First-principles data

Within DFT-PBEsol, FeCo2Ni9 (P4/mmm) (at 8 GPa) is found to have an electronic DOS in a window of about ±0.4 eV centered on the Fermi energy of 1.220 states/eV per atom, a spin polarisation in the vicinity of the Fermi level of -68.00 %, a maximum local spin moment of 2.715 μB, a magneto-crystalline anisotropy energy per atom (positive values indicate an easy axis) of -0.021 meV per atom, a MAE density (easy axis if positive) of -0.334 MJ/m³ and a m_L (most magnetic element) of 0.050 μB.
Within optPBE-vdW, monoclinic Co3PtCu4 (P2/m) is found to have an electronic DOS in a window of about ±0.2 eV centered on the Fermi energy of 1.007 states/eV per atom, a spin polarisation in the vicinity of the Fermi level of -64.75 % and a maximum local spin moment of 1.726 μB.